Calculated properties

| crystal | symmetry | system | method | remark | result |
|---|---|---|---|---|---|
| gallium niobate (GaNbO<sub>4</sub>) | F-43m | - | MACE-MPA-0 (machine-learned potential) | - | shear modulus (Hill average) 16.21 GPa; Young's modulus (Hill average) 45.45 GPa; elastic constant C11 90.49 GPa; elastic constant C12 71.00 GPa; elastic constant C44 22.79 GPa; Poisson's ratio (Hill average) 0.402 |
| Zr2VAl3 | R-3m | -2.4% uniaxial strain along [0001] | HSE12s | doubtful | volume 17.7 Å³/atom |
| Sn<sub>3</sub>Pb<sub>7</sub> | C2/m | +1% biaxial strain in the (001) plane | PET-OMAD-S (machine-learned potential) | without LO-TO splitting | highest zone-center phonon 77 cm-1 |
| In<sub>4</sub>Se<sub>3</sub>S | Pm | - | MS-B86bl | - | electron effective mass 0.13 m_e |